Calculations on Cd2ZnS3 (cadmium zinc sulfide) (space group #186) with r2SCANh yield a calculated band gap of 2.37 eV. Calculations on baria (space group #216) with rigid-ion Morse (force field) yield an energy relative to the P63mc phase of 90.51 meV/atom. Calculations on Ba4Hf3O10 (barium hafnium oxide) (space group #139) (+1.5% shear deformation between [100] and [001]) with PBEsol (remark: without LO-TO splitting) yield a highest optical phonon frequency at Γ of 709 cm-1. Calculations on the V-Ru-Mo compound V6RuMo (space group #123) with LAK yield a density of states within about 0.2 eV of the Fermi energy of 1.070 states/eV per atom.